Calculated properties

Crystal  Space group  Method  Result
hexagonal PrCo4B  P6/mmm, #191  DFT-PBEsol  current-weighted electron mean free path at 300 K 8.0 nm; spin polarisation of the current towards the majority spin 92 %
orthorhombic GdNiGe2  Cmcm, #63  DFT-PBEsol  current-weighted electron mean free path at 300 K 6.0 nm; magnitude of the current spin polarization 0.0 %
tetragonal TiMnAl2  P4/mmm, #123  DFT-PBEsol  current-weighted electron mean free path at 300 K 6.8 nm; spin polarisation of the current towards the majority spin 11 %
tetragonal CrZn8  I4/mmm, #139  DFT-PBEsol  current-weighted electron mean free path at 300 K 11 nm; spin polarisation of the current towards the majority spin 13 %